Calculated properties

1. Tm2CrO6 in C2/c, #15: r2SCAN meta-GGA (remark: 4f levels left out) calculated bandgap 2.00 eV
2. Sr2ScRhO6 in P21/c: r2SCAN meta-GGA calculated bandgap 0.00 eV
3. Na2Ba(O2)(SO4) in Cmc2_1, #36: r²SCAN+rVV10 calculated bandgap 2.99 eV
4. NbO(AsO4) in P4/n, #85: r²SCAN+rVV10 calculated bandgap 3.56 eV